At the PET-OMat-S (machine-learned potential) level, Sn$_\text{Pb}$ (site 2 of 4) in triclinic Pb$_{8}$STe$_{7}$ [P$\bar{1}$, No. 2] (1-in-16 replacement) shows a ΔE$_{sub}$ of 0.21 eV.
At the HSE level, Au$_\text{Sn}$ in cubic Nb$_{3}$Sn (1-in-8 replacement) shows a ΔE$_{sub}$ of 0.92 eV.
At the r²SCAN+D3(BJ)-ATM+SOC level, Ba$_\text{Rb}$ (site 2 of 2) in monoclinic Rb$_{2}$Po$_{3}$ [Cc, No. 9] (1-in-12 replacement) (remark: doubtful: it includes the strain energy of another functional's geometry) shows a ΔE$_{sub}$ of -1.65 eV.
At the GAM level, Zn$_\text{Au}$ (next to 1 Au, 4 Bi, 4 Cu and 1 Sn) in tetragonal Au$_{2}$Cu$_{2}$SnBi [I4mm, No. 107] (1-in-10 replacement) (remark: doubtful: it includes the strain energy of another functional's geometry) shows a ΔE$_{sub}$ of 0.19 eV.